First-principles data

stannous sulfate (Pnma) | HSE06 | electronic dielectric constant: 2.87 | lowest zone-centre optical mode frequency: -42 cm⁻¹ | highest Γ-point phonon frequency including LO–TO splitting: 1273 cm⁻¹
Tc₃B₄C (P6₃/mmc) | LDA | absorption length at 30.4 nm (TDDFT): 20.8 nm | absorption length at 58.4 nm (TDDFT): 5.3 nm | TD-DFT reflectivity R at λ = 30.4 nm: 0.57 % | TD-DFT reflectivity R at λ = 58.4 nm: 38.0 %
RbZnPS4 (I-4) | HSE06 | calculated E_gap: 3.79 eV
PbInI₃ (Cmcm) | BEEF-vdW | cell volume per atom: 44.8 Å³/atom
LiPaF₆ (Fm3̄m) | r2SCAN (remark: without LO-TO splitting) | highest phonon wavenumber at q = 0 (without LO–TO splitting): 627 cm⁻¹
KCa₂YO₄ (Cmmm) | r2SCAN+rVV10 | formation energy per atom: -3.13 eV per atom
La₆PbSn (Fm3̄m) | r2SCAN | highest magnetic moment on any atom: 0.16 μB | μ_0M_s: 0.07 T | unsigned degree of spin polarisation at EF: 12 % | energy of the lowest non-ferromagnetic order relative to the ferromagnetic state: 4 meV per magnetic atom
LiAl₂Se₃I (Cm) | PBEsol | cell volume per atom: 26.2 Å³/atom